- CmFeAsO (P4/nmm): r2SCAN meta-GGA per-atom electron population of the occupied As(4s) states 1.6, arsenic 4s band centre (filled states only, valence band top at zero) -11.63 eV, per-atom electron population of the occupied As(4p) states 4.0, arsenic 4p band centre (filled states only, valence band top at zero) -3.52 eV, per-atom electron population of the occupied O(2p) states 4.7, oxygen 2p band centre (filled states only, valence band top at zero) -4.64 eV
- Na3ScSi2O7 (Pnma): r2SCAN meta-GGA electron effective mass along b 0.55 m₀, conduction-band effective mass along a 0.60 m₀, electron effective mass along the c axis 0.63 m₀